Calculated properties

When LiTaRuGe (space group F-43m, cubic) is calculated with rMS-RPBEl, the E_form is -0.42 eV atom⁻¹.
We ran RPA@r2SCAN on TiPdNiSi (space group F-43m) and found that its E_form is -0.53 eV atom⁻¹.
We ran DFT (PBEsol) on ZrNb2N3 (space group P-6m2, hexagonal) and found that its E_form is -1.49 eV atom⁻¹.
We ran DFT (PBEsol) on Mo5WH6 (space group P-62m, hexagonal) and found that its E_form is -0.08 eV atom⁻¹.
When YScCu2O4 (space group P-3m1, trigonal) is calculated with MACE-MPA-0+D3(BJ) (machine-learned potential), the E_form is -2.47 eV atom⁻¹.
When Ag5Sn (space group C2, monoclinic) is calculated with MS-B86bl (remark: doubtful: it includes the strain energy of another functional's geometry), the E_form is -0.04 eV atom⁻¹.
When InAl2P2As (space group Cm, monoclinic) is calculated with r2SCAN+D3(BJ) (remark: doubtful: it includes the strain energy of another functional's geometry), the E_form is -0.58 eV atom⁻¹.
We ran MACE-MPA-0 (machine-learned potential) on Sc2FeRuIn2 (space group Amm2, orthorhombic) and found that its E_form is -0.25 eV atom⁻¹.